DFT results

With DFT (r2SCAN), we obtain for V_Ta⁰ (site 2 of 2) in monoclinic Zr₃Ta₂Ti₃Si₈ in Pm, no. 6 (32-atom supercell) a mean outward shift of the defect site's first shell of neighbours of -0.046 Å and a largest shift of a host atom of 0.095 Å.
With DFT-PBEsol, we obtain for a neutral O vacancy (next to 5 Li and 1 Np) in Li4NpO5 in I4/m (30-atom cell) a mean outward shift of the defect site's first shell of neighbours of 0.208 Å and a largest shift of a host atom of 0.281 Å.
Calculations on Cu_Ru⁰ in monoclinic RuCu₂O₅ in C2/m, no. 12 (32-atom supercell) with DFT (r2SCAN) yield a mean outward shift of the defect site's first shell of neighbours of 0.041 Å and a largest shift of a host atom of 0.560 Å.
Calculations on V_Ga⁰ (site 2 of 5) in tetragonal Sr₂MgGa₇ in P-4m2, no. 115 (30-atom supercell) with DFT (r2SCAN) yield a mean outward shift of the defect site's first shell of neighbours of -0.004 Å and a largest shift of a host atom of 0.069 Å.